At the PBE force theorem, Monte Carlo level, Ba₂CrOsO₆ (space group P6₃mc) (transition: Curie) shows a Curie temperature by the force theorem of 713 K.

According to PBE force theorem, Monte Carlo, Lu₂Co₁₇ (space group R-3m) (transition: Curie) has a Curie temperature by the force theorem of 1217 K. As measured, Lu2Co17 (hexagonal Th2Ni17 type, P63/mmc) has a Curie temperature of 1198 K.

At the PBE force theorem, Monte Carlo level, Fe₆ZnInH₂ (space group Fm-3m) (transition: Curie) shows a Curie temperature by the force theorem of 1047 K.

According to PBE force theorem, Monte Carlo, Mn₄Ni₃CuAs₄ (space group P-43m) (transition: Curie) has a Curie temperature by the force theorem of 647 K.

According to PBE force theorem, Monte Carlo, Y₂Co₁₇ (space group R-3m) (transition: Curie) has a Curie temperature by the force theorem of 1208 K. Experimentally, Y2Co17 (R-3m) has a Curie temperature of 1167 K (Th2Zn17 type).